{"formula": "CrPt6Al", "sg": "P4/mmm, #123", "xc": "r2SCAN", "width of hyperbolic range [eV]": 0.00, "mean interband ε2 from 800 to 2500 nm": 42}
{"formula": "Sc3Ni2Ga3", "sg": "P-62m", "xc": "r2SCAN", "width of hyperbolic range [eV]": 0.00, "mean interband ε2 from 800 to 2500 nm": 40}